Q: What does r²SCAN give for an H atom (neighbours Zn at 1.73 Å (which has 3 O), Ga at 1.81 Å (3 O); nearest O at 2.55 and 2.77 Å) at an O vacancy holding one H (charge 0; as H on metal; the missing O was bonded to 2 Ga and 1 Zn; nearest metals Ga at 1.6 Å, Ga at 1.9 Å, Zn at 2.3 Å, Ga at 3.0 Å and Ga at 3.3 Å) in amorphous ternary oxide containing gallium and zinc in a mole ratio of 5 to 1 (remark: a learned potential made the glass; this form is never the stable one in HSE06)?
A: The s-like net spin within the atom's PAW radius is 0.069 electrons.

Task: estimate the B3LYP-D4/C-PCM result for the fourth transition state in the aqueous cleavage of the Si-Si bond of SiF3-Si(SiH3)2GeH3 (a cluster model of SiGe) by OH⁻ (3 further explicit waters, etchant at 1 mol/L, associative path; at this point: H transfer).
Answer: Si–Si_LG distance (LG: leaving group) 4.112 Å and absolute value of the imaginary frequency 1039 cm⁻¹